First-principles data

ZnTiMg in P4/nmm / r²SCAN / electronic density of states near the Fermi level (within about 0.2 eV) 0.595 states/eV per atom
Pd3As in P1, neutral V(As) center, periodic cell with 32 atoms / r²SCAN / average outward displacement of the defect's nearest neighbors -0.074 Å / maximum change in position of a host atom 0.271 Å
PbGe2Se3 in Cmcm / r²SCAN+rVV10 / V/N 25 A^3/atom
ZnNi2Sc in P4/mmm, neutral Zn(Ni) center, vs. pure elements, 32 atoms/cell / OFR2 (remark: doubtful: it includes the strain energy of another functional's geometry) / formation energy 0.5 eV
MoCs2OCl5 in I4mm / HSE06 / V/N 32 A^3/atom
Pt4BaSi4 in I4/m, (001)-oriented surface, 6.9 Å thin film / optB88-vdW / calculated VBM–CBM gap 0.0 eV
PdCo3Fe2 in P3m1, Ni(Co) center (site 3 of 3), with 8.33% nickel / MS-B86bl / electronic density of states near the Fermi level (within about 0.4 eV) 0.844 states/eV per atom / spin polarization near the Fermi level -62.04 % / total spin moment per cell 42.59 Bohr magnetons / maximum local spin moment 2.776 Bohr magnetons
Rb2B2Se7 in P-1, C substituting for B, 1 in 8 / HSE06 / substitution energy E_sub 3.7 eV
PbMgF6 in R-3, Bi(Pb) center, 1 in every 4 substituted / LDA (remark: doubtful: it includes the strain energy of another functional's geometry) / substitution energy E_sub -0.3 eV
Ti3Ta3Si4 in C2, neutral Ti vacancy (site 2 of 2), 30-atom cell / HSE06 / electronic density of states near the Fermi level (within about 0.4 eV) 0.344 states/eV per atom
Ti6C3N2 in C2/m, O(C) center (site 1 of 2), 1 in every 9 substituted / r²SCAN / lattice constant a 5.269 Å / lattice parameter b 9.089 Å / c 5.230 Å / average nearest-neighbor distance at the 6-coordinate dopant site 2.158 Å / per-atom volume change ΔV/V_0 -0.451 %
Co3Fe3Mn in Fmm2 / MEAM (force field) / B_0 194 GPa
MoTaS2Se2 in P3m1, P(Se) center (site 1 of 4), 1 in every 12 substituted / r²SCAN+D3(BJ) / lattice constant a 3.314 Å / c 25.06 Å / average nearest-neighbor distance at the 3-coordinate dopant site 2.414 Å / per-atom volume change ΔV/V_0 -0.487 %
GaIr3Y2Si4 in P-4m2, Al(Ga) center, 1 in every 4 substituted / rev-vdW-DF2 / electronic density of states near the Fermi level (within about 0.4 eV) 0.478 states/eV per atom
NbGdO4 in C2/c / r²SCAN / total spin moment per cell 28 Bohr magnetons / maximum local spin moment 6.750 Bohr magnetons
Bi5SbS4Te5 in P3m1 / PET-OMat-S+D3(BJ) (machine-learned potential) / single-crystal elastic constant C44 21.54 GPa / Poisson's ratio from the Hill-averaged bulk and shear moduli 0.297